Computed values

formula  space group  functional  remark  highest Γ-point phonon frequency [1/cm]
Pb2Bi2S7  #74  MACE-MPA-0 (machine-learned potential)  without LO-TO splitting  309
Mg2AsN3  #36  PET-OMat-S (machine-learned potential)  without LO-TO splitting  799